Ca3Ag3PBi2 (No. 174) by PBEsol → incompressibility 60 GPa